First-principles data

Formula, Symmetry, Case, Functional, Remark, Result
CaMg2F6, C2/m, -, r2SCAN, -, magnetization M 0.00 Bohr magnetons per atom
tetragonal ordered InSb₀.₅As₀.₅, P-4m2, Ge_In, a hydrogen-like model (on r2SCAN+rVV10's band mass), a hydrogen-like estimate, E_C − E_D (HSE06) 0.00 eV; HSE06 energy separation between the deepest defect level and the nearest band edge 0.00 eV